Calculated properties

When rhombohedral Ca4ZnO5 [#166] is calculated with DFT-r2SCAN, the magnetic moment is 0.0 μB per atom. We ran DFT-r2SCAN on orthorhombic Mo2F [#60] and found that its mass density is 8.30 g/cm³, its cohesive energy per atom is 4.22 eV/atom and its DOS at the Fermi level is 0.807 per eV per atom. We ran r²SCAN+rVV10 on monoclinic Sr2Cd2Bi3 [#12] and found that its bulk elastic modulus is 36 GPa. When Ra3Se2O9 [P63/mmc] is calculated with G0W0 with spin-orbit coupling, the calculated VBM–CBM gap is 4.6 eV.